DFT results

pristine tungsten (110) substrate, surface W atom (bonded to 10 W, and to S of the adsorbate; level with the adsorbate-free surface's top heavy atom; one of 3 alike) beside reacted H2S (split into S (on W) and 2 × H (on W)), surface concentration Γ = 0.88 nm⁻² by r2SCAN ΔSCF on r2SCAN+rVV10 geometries (remark: its lab check passed, but had no case like this; other products may be lower) => tungsten 4f7/2 electron binding energy below the Fermi level after calibration against a single experimental peak 31.29 eV, ΔBE(W 4f7/2) vs. the substrate peak -0.10 eV, W 4f7/2 CLS in the initial-state approximation, relative to the substrate peak 0.03 eV, final-state (screening) contribution to the W 4f7/2 binding energy shift from the substrate line -0.13 eV